Simulation summary

With r2SCAN+rVV10, we obtain for the etch step Cl2(g) → Cl (on the site's neighbour Si) + Cl (on the site's own Si), with the surface's Si-Si parted (the first reaction of Cl2 near the Si-O back bond of (*O)(*Si)(*SiCl)SiCl; O inserted in one of its back bonds) on Cl-terminated Si(100)-(2×1) (one Cl per dimer atom) (1.18 nm² cell) (remark: not checked against measurements) a reactant adsorption energy (negative if bound) of -0.21 eV and a reaction energy ΔE$_r$ (product relative to isolated reactants) of -2.37 eV.
With RPBE//r2SCAN+rVV10, we obtain for the reaction O-SiH2(NEt2)* + H → O-SiH2(NEtCHMe)* + H2 (hydrogen abstraction by a radical; following O-H* + SiH2(NEt2)2 → O-SiH2(NEt2)* + HNEt2; the grafted Si is bonded to one O of the surface) on α-cristobalite SiO2(101) with 4.9 single silanols per nm² (1.63 nm² cell) (remark: not checked against measurements; no other adsorption site was searched) a reactant adsorption energy (negative if bound) of 0.10 eV.